DFT results

According to r²SCAN, a Zn atom (neighbours O at 1.88, 1.93 and 1.94 Å; nearest metal Zn at 3.01 Å; 2.13 Å from the defect) at an O vacancy (charge +2; the missing O was bonded to 4 Zn; nearest metals Zn at 1.8 Å, Zn at 1.9 Å, Zn at 2.0 Å, Zn at 2.1 Å and Zn at 3.0 Å) in amorphous In-Zn mixed oxide with a molar In-to-Zn ratio of 1:3 (remark: such values missed their lab check; a learned potential made the glass) has a ⁶⁷Zn NQCC (C_Q) of 50.3 MHz and a η_Q of 0.34.
According to r²SCAN, a Zn atom (bonded to 4 O at 1.99 to 2.06 Å) in amorphous InGaZnO_x (In/Ga/Zn molar ratio 1/1/4) (non-defective cell, melt-quench realization 6) (remark: such values missed their lab check; a learned potential made the glass) has a ⁶⁷Zn NQCC (C_Q) of -14.9 MHz and a η_Q of 0.43.
According to r²SCAN, a Zn atom (neighbours O at 1.96, 1.98 and 1.99 Å; H at 1.67 Å; nearest metal Zn at 2.96 Å; 1.67 Å from the defect) at interstitial H (charge -1; as H on metal; nearest metals Zn at 1.7 Å, Zn at 1.8 Å, Zn at 2.9 Å, Zn at 3.0 Å and Ga at 3.1 Å) in amorphous Ga-Zn oxide (Ga:Zn = 1:5) (remark: such values missed their lab check; a learned potential made the glass; usually not the lowest form at this charge) has a ⁶⁷Zn NQCC (C_Q) of 14.6 MHz and a η_Q of 0.13.
At the HSE06 on r²SCAN geometries level, a Zn atom (bonded to 3 O; to 4 O without the defect; 1.80 Å from the defect) at an O vacancy (charge 0; the missing O was bonded to 1 In, 2 Ga and 1 Zn; nearest metals Ga at 1.5 Å, Zn at 1.8 Å, In at 2.3 Å, Ga at 2.8 Å and Zn at 3.1 Å) in amorphous InGaZnO_x (In/Ga/Zn molar ratio 1/4/1) (remark: such values missed their lab check; a learned potential made the glass) shows a ⁶⁷Zn NQCC (C_Q) of -11.4 MHz.
At the r²SCAN level, a Zn atom (bonded to 3 O; 3.44 Å from the defect) at an O vacancy with one H 2.5 Å away (charge -1; as H on metal; the missing O was bonded to 2 Ga and 1 Zn; the metals nearest to the vacant site are Ga at 1.4 Å, Zn at 1.6 Å, Ga at 2.9 Å, Ga at 3.4 Å and Zn at 3.4 Å) in amorphous In-Ga-Zn oxide (In:Ga:Zn = 2:3:1) (remark: such values missed their lab check; a learned potential made the glass; metals trap two of the electrons, and in HSE06 such forms are almost never as stable as charge +1) shows a ⁶⁷Zn NQCC (C_Q) of 58.3 MHz and a η_Q of 0.42.
At the r²SCAN level, a Zn atom (bonded to 5 O at 1.90 to 2.23 Å) in amorphous InGaZnO_x (In/Ga/Zn molar ratio 2/1/2) (non-defective cell, melt-quench realization 6) (remark: such values missed their lab check; a learned potential made the glass) shows a ⁶⁷Zn NQCC (C_Q) of 25.8 MHz and a η_Q of 0.83.
According to r²SCAN, a Zn atom (bonded to 5 O; to 4 O without the defect; 2.47 Å from the defect) at interstitial H (charge -1; as a hydroxyl; nearest metals Zn at 2.2 Å, Zn at 2.3 Å, Zn at 2.4 Å, Zn at 2.4 Å and Zn at 2.5 Å) in amorphous In-Zn mixed oxide with a molar In-to-Zn ratio of 1:5 (remark: such values missed their lab check; a learned potential made the glass; metals trap two of the electrons, and in HSE06 such forms are almost never as stable as charge +1; includes a lasting rearrangement of the glass) has a ⁶⁷Zn NQCC (C_Q) of 18.1 MHz and a η_Q of 0.75.
According to LAK on r²SCAN geometries, a Zn atom (bonded to 4 O; 3.08 Å from the defect) at interstitial H (charge +1; as a hydroxyl; nearest metals Ga at 2.2 Å, Ga at 2.4 Å, Zn at 2.5 Å, Zn at 2.7 Å and Zn at 2.9 Å) in amorphous Ga-Zn mixed oxide with a molar Ga-to-Zn ratio of 1:2 (remark: such values missed their lab check; a learned potential made the glass) has a ⁶⁷Zn NQCC (C_Q) of 22.1 MHz.
At the r²SCAN level, a Zn atom (bonded to 4 O at 2.00 to 2.19 Å) in amorphous InGaZnO_x (In/Ga/Zn molar ratio 1/3/6) (non-defective cell, melt-quench realization 5) (remark: such values missed their lab check; a learned potential made the glass) shows a ⁶⁷Zn NQCC (C_Q) of 19.3 MHz and a η_Q of 0.51.
At the HSE06 on r²SCAN geometries level, a Zn atom (bonded to 4 O; 3.22 Å from the defect) at an O vacancy (charge +2; the missing O was bonded to 4 In; nearest metals In at 2.3 Å, In at 2.5 Å, In at 2.6 Å, Zn at 3.2 Å and In at 3.4 Å) in amorphous In-Ga-Zn oxide (In:Ga:Zn = 4:2:3) (remark: such values missed their lab check; a learned potential made the glass) shows a ⁶⁷Zn NQCC (C_Q) of -32.6 MHz.
At the r²SCAN level, a Zn atom (neighbours O at 1.91, 1.97 and 1.99 Å; H at 1.73 Å; nearest metal In at 2.95 Å; 1.73 Å from the defect) at interstitial H (charge -1; as H on metal; nearest metals Zn at 1.7 Å, In at 1.9 Å, In at 3.1 Å, Zn at 3.2 Å and In at 3.2 Å) in amorphous InGaZnO_x (In/Ga/Zn molar ratio 4/1/1) (remark: such values missed their lab check; a learned potential made the glass; usually not the lowest form at this charge) shows a ⁶⁷Zn NQCC (C_Q) of -19.6 MHz and a η_Q of 0.73.
According to r²SCAN, a Zn atom (bonded to 4 O; 2.70 Å from the defect) at an O vacancy holding two H (charge +2; as one H on metal and a hydroxyl; the missing O was bonded to 1 Ga and 3 Zn; nearest metals Zn at 1.9 Å, Zn at 2.0 Å, Zn at 2.3 Å, Ga at 3.1 Å and Zn at 3.4 Å) in amorphous InGaZnO_x (In/Ga/Zn molar ratio 2/1/3) (remark: such values missed their lab check; a learned potential made the glass) has a ⁶⁷Zn NQCC (C_Q) of -21.3 MHz and a η_Q of 0.29.
According to r²SCAN, a Zn atom (bonded to 4 O; 3.18 Å from the defect) at an O vacancy holding one H (charge -1; as H on metal; the missing O was bonded to 1 In, 1 Ga and 1 Zn; nearest metals In at 1.6 Å, Zn at 1.9 Å, Ga at 2.1 Å, Ga at 3.1 Å and Ga at 3.3 Å) in amorphous InGaZnO_x (In/Ga/Zn molar ratio 1/2/1) (remark: such values missed their lab check; a learned potential made the glass; it may ionize in a larger cell; metals trap two of the electrons, and in HSE06 such forms are almost never as stable as charge +1; includes a lasting rearrangement of the glass) has a ⁶⁷Zn NQCC (C_Q) of 50.9 MHz and a η_Q of 0.48.
At the r²SCAN level, a Zn atom (bonded to 4 O; to 3 O without the defect; 3.58 Å from the defect) at an O vacancy (charge +2; the missing O was bonded to 2 Ga and 1 Zn; nearest metals Zn at 2.0 Å, Ga at 2.2 Å, Ga at 2.9 Å, Zn at 3.3 Å and Ga at 3.5 Å) in amorphous Ga-Zn oxide (Ga:Zn = 1:1) (remark: such values missed their lab check; a learned potential made the glass) shows a ⁶⁷Zn NQCC (C_Q) of 42.6 MHz and a η_Q of 0.35.
At the r²SCAN level, a Zn atom (with a share of the trapped electrons; neighbours O at 1.98, 2.02 and 2.09 Å; nearest metal Ga at 2.37 Å; 3.27 Å from the defect) at interstitial H (charge -1; as a hydroxyl; nearest metals Ga at 2.4 Å, Ga at 2.4 Å, Ga at 2.6 Å, Ga at 2.9 Å and Ga at 3.0 Å) in amorphous Ga-Zn mixed oxide with a molar Ga-to-Zn ratio of 2:1 (remark: such values missed their lab check; a learned potential made the glass; metals trap two of the electrons; includes a lasting rearrangement of the glass) shows a ⁶⁷Zn NQCC (C_Q) of -21.4 MHz and a η_Q of 0.61.
According to LAK on r²SCAN geometries, a Zn atom (bonded to 4 O; 2.81 Å from the defect) at an O vacancy (charge +2; the missing O was bonded to 2 In and 2 Zn; nearest metals Zn at 2.1 Å, In at 2.2 Å, In at 2.6 Å, Zn at 2.8 Å and Zn at 3.1 Å) in amorphous In-Ga-Zn oxide (In:Ga:Zn = 5:1:6) (remark: such values missed their lab check; a learned potential made the glass) has a ⁶⁷Zn NQCC (C_Q) of 44.9 MHz.
According to LAK on r²SCAN geometries, a Zn atom (bonded to 4 O; 3.72 Å from the defect) at interstitial H (charge -1; as a hydroxyl; nearest metals Zn at 2.4 Å, In at 2.8 Å, In at 2.9 Å, In at 3.0 Å and In at 3.1 Å) in amorphous In-Zn oxide (In:Zn = 2:1) (remark: such values missed their lab check; a learned potential made the glass; metals trap two of the electrons, and in HSE06 such forms are almost never as stable as charge +1) has a ⁶⁷Zn NQCC (C_Q) of 16.7 MHz.
According to LAK on r²SCAN geometries, a Zn atom (bonded to 4 O; 3.24 Å from the defect) at an O vacancy holding two H (charge 0; as two H on metals; the missing O was bonded to 2 In and 2 Zn; nearest metals Zn at 1.9 Å, In at 2.4 Å, Zn at 2.6 Å, In at 2.8 Å and Zn at 3.0 Å) in amorphous In-Zn oxide (In:Zn = 1:2) (remark: such values missed their lab check; a learned potential made the glass) has a ⁶⁷Zn NQCC (C_Q) of 23.8 MHz.
According to HSE06 on r²SCAN geometries, a Zn atom (bonded to 4 O; 3.59 Å from the defect) at an O vacancy (charge +2; the missing O was bonded to 1 In and 2 Zn; nearest metals Zn at 2.0 Å, Zn at 2.1 Å, In at 2.2 Å, Zn at 3.4 Å and Zn at 3.6 Å) in amorphous In-Zn oxide (In:Zn = 1:1) (remark: such values missed their lab check; a learned potential made the glass) has a ⁶⁷Zn NQCC (C_Q) of -19.4 MHz.
At the LAK on r²SCAN geometries level, a Zn atom (bonded to 4 O; 3.29 Å from the defect) at interstitial H (charge -1; as a hydroxyl; nearest metals Zn at 2.4 Å, Zn at 2.5 Å, Zn at 2.6 Å, Zn at 2.7 Å and In at 2.8 Å) in amorphous InGaZnO_x (In/Ga/Zn molar ratio 1/1/2) (remark: such values missed their lab check; a learned potential made the glass; it may ionize in a larger cell; metals trap two of the electrons, and in HSE06 such forms are almost never as stable as charge +1) shows a ⁶⁷Zn NQCC (C_Q) of -20.7 MHz.
According to HSE06 on r²SCAN geometries, a Zn atom (bonded to 4 O; 2.48 Å from the defect) at an O vacancy holding two H (charge +2; as one H on metal and a hydroxyl; the missing O was bonded to 2 In and 2 Zn; nearest metals In at 2.1 Å, In at 2.1 Å, Zn at 2.2 Å, Zn at 2.5 Å and Ga at 3.4 Å) in non-crystalline InGaZnO₄ formed by cooling at 3 kelvin per picosecond (remark: such values missed their lab check; a learned potential made the glass) has a ⁶⁷Zn NQCC (C_Q) of 13.4 MHz.
According to LAK on r²SCAN geometries, a Zn atom (neighbours O at 1.85, 1.93, 2.03 and 2.15 Å; nearest metal Ga at 2.71 Å; 2.89 Å from the defect) at interstitial H (charge +1; as a hydroxyl; nearest metals In at 2.7 Å, Zn at 2.9 Å, In at 3.0 Å, Zn at 3.0 Å and In at 3.0 Å) in amorphous InGaZnO_x (In/Ga/Zn molar ratio 2/2/1) (remark: such values missed their lab check; a learned potential made the glass; includes a lasting rearrangement of the glass) has a ⁶⁷Zn NQCC (C_Q) of -33.3 MHz and a η_Q of 0.58.
At the r²SCAN level, a Zn atom (bonded to 4 O; 2.85 Å from the defect) at an O vacancy with one H 2.7 Å away (charge -1; as H on metal; the missing O was bonded to 4 In; the metals nearest to the vacant site are In at 1.9 Å, In at 2.3 Å, In at 2.6 Å, In at 2.7 Å and In at 2.8 Å) in amorphous InGaZnO_x (In/Ga/Zn molar ratio 3/1/1) (remark: such values missed their lab check; a learned potential made the glass; it may ionize in a larger cell; metals trap two of the electrons, and in HSE06 such forms are almost never as stable as charge +1) shows a ⁶⁷Zn NQCC (C_Q) of -24.0 MHz and a η_Q of 0.60.
At the r²SCAN level, a Zn atom (neighbours O at 1.87, 1.94, 2.05 and 2.14 Å; nearest metal Zn at 2.78 Å; 2.74 Å from the defect) at an O vacancy (charge +2; the missing O was bonded to 2 In and 2 Zn; nearest metals In at 2.3 Å, In at 2.5 Å, Zn at 2.5 Å, Zn at 2.7 Å and Zn at 2.8 Å) in amorphous InGaZnO_x (In/Ga/Zn molar ratio 5/1/3) (remark: such values missed their lab check; a learned potential made the glass; includes a lasting rearrangement of the glass; the sign means little, as η is near 1) shows a ⁶⁷Zn NQCC (C_Q) of -31.6 MHz and a η_Q of 0.92.